First-principles data

r2SCAN+D4 run on monoclinic BaSiP2O8 (C2/m), at 6 gigapascals finished: lowest optical phonon at the zone centre (negative if imaginary) = 97.04 cm⁻¹, mean electronic relative permittivity = 2.824, long-wavelength refractive index (mean over directions) = 1.680
SCAN run on α-GeTe (R3m), +2.25% shear strain between [0001] and [1-100] finished: energy relative to the unstrained cell = 2.106 meV/atom, shear stress = 0.970 GPa
DFT-LDA run on tetragonal Ti3AuRh2 (P4/mmm) finished: calculated band gap = 0.0 eV
BLYP run on monoclinic Ba2CdC3N6 (C2/m) finished: formation energy = -0.7 eV per atom